Simulation summary

DFT-r2SCAN gives Ir(i) in monoclinic hafnium(IV) oxide in P2_1/c, No. 14 (in its lowest form at each charge) (remark: the supercell may bias an open shell's anisotropy; not checked against measurements) a lowest principal value of the elastic dipole (positive if it expands the crystal) (charge +2, Fermi level at the valence band top) of 4.9 eV, a middle principal value of the elastic dipole (positive if it expands the crystal) (charge +2, Fermi level at the valence band top) of 14.8 eV and a highest principal value of the elastic dipole (positive if it expands the crystal) (charge +2, Fermi level at the valence band top) of 19.2 eV.